Calculations on Ba$_3$Co$_4$Sn$_{16}$ (I4/mmm, tetragonal) with DFT (r2SCAN) yield a net magnetization of 0.05 μB/atom.

With DFT (r2SCAN), we obtain for Ca2CoGa3 (P63/mmc) a net magnetization of 0.00 μB/atom.

Calculations on HfTi$_3$Bi$_2$ (C2/m, monoclinic) with DFT (r2SCAN) yield a net magnetization of 0.00 μB/atom.

Calculations on Fr2IrCl6 (Fm-3m, no. 225) with r2SCAN+rVV10 yield a net magnetization of 0.00 μB/atom.

Calculations on AgMnIn$_2$Se$_4$ (Fmm2, orthorhombic) with r2SCAN+rVV10 yield a net magnetization of 0.60 μB/atom.

With DFT (r2SCAN), we obtain for Y$_3$MgFe (C2/m, monoclinic) a net magnetization of 0.00 μB/atom.

Calculations on Cu$_2$NiSe$_2$ (Ibam, orthorhombic) with DFT (r2SCAN) yield a net magnetization of 0.00 μB/atom.

With DFT (r2SCAN), we obtain for VNiRuGe (I$\bar{4}$m2, tetragonal) a net magnetization of 0.24 μB/atom.

With r2SCAN+U+rVV10, we obtain for FeGaCl$_5$ (C2/c, monoclinic) a net magnetization of 0.00 μB/atom.

With r2SCAN+rVV10, we obtain for La$_7$MnBr$_{12}$ (P$\bar{1}$, triclinic) a net magnetization of 0.04 μB/atom.

Calculations on RbLiRuF$_6$ (P312, trigonal) with DFT (r2SCAN) yield a net magnetization of 0.22 μB/atom.

Measurements on SrRuO3 (orthorhombic perovskite, Pnma) find a saturation moment per atom of 0.28 μB. Calculations on SrRuO3 (P63/mmc) with DFT (r2SCAN) yield a net magnetization of 0.00 μB/atom.

With DFT (r2SCAN), we obtain for VCr$_4$Ga (C2/m, monoclinic) a net magnetization of 0.00 μB/atom.

Calculations on Ba5PdI4 (C2/m, no. 12) with r2SCAN+rVV10 yield a net magnetization of 0.00 μB/atom.

Calculations on Mn$_4$Pd$_5$Ag (Pmmm, orthorhombic) with DFT (r2SCAN) yield a net magnetization of 0.00 μB/atom.

With DFT (r2SCAN), we obtain for RbTlRhF6 (P312, no. 149) a net magnetization of 0.00 μB/atom.

Calculations on Sc$_5$Ni$_2$As (I4/mcm, tetragonal) with DFT (r2SCAN) yield a net magnetization of 0.00 μB/atom.

Calculations on K3Ba2RuO6 (C2/m) with DFT (r2SCAN) yield a net magnetization of 0.00 μB/atom.

Calculations on FeNiGe (P63/mmc) with DFT (r2SCAN) yield a net magnetization of 0.00 μB/atom.

With DFT (r2SCAN), we obtain for NiIrGa (C2/m) a net magnetization of 0.20 μB/atom.

With DFT (r2SCAN), we obtain for Am(IO$_3$)$_3$ (P2$_1$/c, monoclinic) a net magnetization of 0.46 μB/atom.

Calculations on RbNa2ZrF8 (P2/m) with DFT (r2SCAN) yield a net magnetization of 0.00 μB/atom.

Calculations on CaCu$_3$Mn$_3$RuO$_{12}$ (R$\bar{3}$, rhombohedral) with r2SCAN+U yield a net magnetization of 0.49 μB/atom.

With DFT (r2SCAN), we obtain for Y4Fe3IrSi4 (P-4m2) a net magnetization of 0.04 μB/atom.